{"formula": "HP2-S2Si", "xc": "r²SCAN", "calculated band gap [eV]": 3.19}
{"formula": "Hf4ZrS9Te", "sg": "P3m1", "case": "+1% biaxial strain in the (0001) plane, other dimensions held", "xc": "HSE06+D3(BJ)", "calculated band gap [eV]": 0.00}